First-principles data

According to r²SCAN+rVV10, the reaction Si-H* + ZnEt2 → Si-ZnEt* + C2H6 (ligand exchange on a hydrogen-ended surface) on Si$_{0.5}$Ge$_{0.5}$(100)(2×1)-H with all dimer atoms singly H-terminated (in-plane supercell area 1.22 nm²) (remark: one random arrangement of the alloy) has a Zn–Si distance for the bond formed in the reaction, in the product of 2.33 Å.